Simulation summary

* GaN, Co-for-Ga substitution, charge +1, spin 5/2, about C3v symmetry, nucleus: Ga with 4 N at 1.94 to 1.96 Å, 5.2 Å from the atom with the most spin: PBEsol on HSE06 geometries (remark: the isotropic part lacks core polarization) isotropic hf interaction constant a of ⁶⁹Ga -1.47 MHz, Ga-69 dipolar hyperfine constant A_dip (A∥ = A_iso + 2A_dip) 0.02 MHz
* beta-Ga₂O₃ in C2/m, complex of a Be-for-Ga substitution and a F-for-O substitution, charge +1, spin 1/2, on the Ga site with 4 O at a mean 1.84 Å and the O site with 3 Ga at a mean 1.91 Å, about C1 symmetry, nucleus: Ga with 4 O at 1.82 to 1.87 Å, 3.38 Å from the atom with the most spin: r²SCAN on HSE06 geometries (remark: the isotropic part lacks core polarization; in a test radical the isotropic part was over 25% off the all-electron value) isotropic hf interaction constant a of ⁶⁹Ga -31.2 MHz, Ga-69 dipolar hyperfine constant A_dip (A∥ = A_iso + 2A_dip) 0.62 MHz